Simulation summary

ScMg6Zn6 (Immm) was studied in r2SCAN, where its mean atomic volume equals 17.8 Å^3/atom.